formula & space group & system & theory & remark & result \\
\hline
RuAl & No. 221 & argon atom occupying an aluminum lattice site (ArAl) & DFT (PBEsol) & not checked against measurements & formation energy above that of the most favorable Ar site, at the Ru-rich extreme where the formation energy of a native defect falls to zero 0.18 eV; formation energy above that of the most favorable Ar site, at the Al-rich extreme where the formation energy of a native defect falls to zero 2.46 eV; formation energy relative to the most stable Ar site, at the midpoint of the chemical potential range 1.32 eV \\
Al3Sc & Pm-3m & Ar on Al's site & DFT (PBEsol) & not checked against measurements & formation energy above that of the most favorable Ar site, at the Al-rich extreme where the formation energy of a native defect falls to zero 2.11 eV; formation energy above that of the most favorable Ar site, at the Sc-rich extreme where the formation energy of a native defect falls to zero 0.00 eV; formation energy relative to the most stable Ar site, at the midpoint of the chemical potential range 0.42 eV \\
CoSi$_{2}$ & No. 225 & argon atom occupying a cobalt lattice site (ArCo) & r2SCAN meta-GGA & not checked against measurements & formation energy above that of the most favorable Ar site, at the Co-rich extreme where the formation energy of a native defect falls to zero 0.00 eV; formation energy above that of the most favorable Ar site, at the Si-rich extreme where the formation energy of a native defect falls to zero 0.00 eV; formation energy relative to the most stable Ar site, at the midpoint of the chemical potential range 0.00 eV \\
CoSi & P213 & Ar on Si's site & DFT (PBEsol) & not checked against measurements; it's magnetic in only some functionals & formation energy above that of the most favorable Ar site, at the Co-rich extreme where the formation energy of a native defect falls to zero 0.00 eV; formation energy above that of the most favorable Ar site, at the Si-rich extreme where the formation energy of a native defect falls to zero 0.77 eV; formation energy relative to the most stable Ar site, at the midpoint of the chemical potential range 0.00 eV \\
CuAl$_{2}$ & No. 140 & substitutional Ar (Ar_Cu) in the off-centre configuration & r2SCAN meta-GGA & not checked against measurements; a host atom left its site as it relaxed & formation energy above that of the most favorable Ar site, at the Cu-rich extreme where the formation energy of a native defect falls to zero 2.73 eV; formation energy above that of the most favorable Ar site, at the Al-rich extreme where the formation energy of a native defect falls to zero 1.40 eV; formation energy relative to the most stable Ar site, at the midpoint of the chemical potential range 2.07 eV \\
TiSi2 & Fddd & off-center Ar on Ti's site, with a the shortest axis and c the longest & r2SCAN meta-GGA & not checked against measurements; a host atom left its site as it relaxed & formation energy above that of the most favorable Ar site, at the Ti-rich extreme where the formation energy of a native defect falls to zero 4.22 eV; formation energy above that of the most favorable Ar site, at the Si-rich extreme where the formation energy of a native defect falls to zero 0.00 eV; formation energy relative to the most stable Ar site, at the midpoint of the chemical potential range 1.47 eV \\